According to HSE06, B on Si's site next to P on Si's site in α-quartz SiO2 [P3221] (charge +1, spin 1/2, about C1 symmetry, nucleus: O with 1 B at 1.46 Å and 1 Si at 1.67 Å, 2.17 Å from the atom with the most spin) has a net p spin on the atom (in its PAW sphere) of 0.368 electrons.
According to HSE06, an O-site vacancy complexed with Si on the Hf site in monoclinic HfO2 (charge +1, spin 1/2, on the O site with 3 Hf at a mean 2.08 Å, about C1 symmetry, nucleus: O with 4 Hf at 2.16 to 2.29 Å, 5.89 Å from the atom with the most spin) (remark: this charge is never the stable one) has a net p spin on the atom (in its PAW sphere) of 0.007 electrons.
According to HSE06, C on N's site next to P on Si's site in beta-Si3N4 [P63/m] (charge +1, spin 1/2, on the N site with 3 Si at a mean 1.73 Å, about Cs symmetry, nucleus: N with 3 Si at 1.73 Å, 2.88 Å from the atom with the most spin, mean of 2 alike) has a net p spin on the atom (in its PAW sphere) of 0.008 electrons.
At the HSE06 level, Si on Al's site next to interstitial H in alpha-Al2O3 [R-3c] (charge -1, spin 1/2, about C3 symmetry, nucleus: O with 3 Al at 1.78 to 1.88 Å, 2.6 Å from the atom with the most spin, mean of 3 alike) shows a net p spin on the atom (in its PAW sphere) of 0.031 electrons.
According to HSE06, the O self-interstitial complexed with a Ga-on-Zn antisite defect in monoclinic InGaZnO4 [No. 10] (Ga and Zn ordered in rows, charge 0, spin 1/2, about C1 symmetry, nucleus: O with 2 Ga at 1.81 to 1.91 Å and 1 Zn at 2.13 Å, 2.09 Å from the atom with the most spin) (remark: this charge is never the stable one) has a net p spin on the atom (in its PAW sphere) of 0.337 electrons.
According to HSE06, Fe on the Ti site in anatase (TiO2) (charge +2, spin 2, about Cs symmetry, nucleus: O with 1 Fe at 1.90 Å and 2 Ti at 2.16 to 2.33 Å, 1.9 Å from the atom with the most spin) (remark: a lower, rearranged state exists) has a net p spin on the atom (in its PAW sphere) of 0.706 electrons.
According to HSE06, the H interstitial in h-BN (at the measured lattice, charge 0, spin 1/2, about C3v symmetry, nucleus: N with 3 B at 1.45 Å, 2.0 Å from the atom with the most spin) (remark: this charge is never the stable one) has a net p spin on the atom (in its PAW sphere) of 0.057 electrons.